A Xe atom (no bond to the surface) of reacted XeF2 (split into Xe (with no bond to the surface) and 2 × F (on Hf)) on monoclinic HfO2(001) hydroxylated to 7.6 bridged OH groups/nm² (at a coverage of 0.95/nm²) was studied in HSE06 ΔSCF on r2SCAN+rVV10 geometries (remark: its lab check passed, but had no case like this; other products may be lower), where its EB(Xe 3d5/2) (adsorbate-free surface E_vac = 0, calibrated to one experimental line) equals 675.32 eV.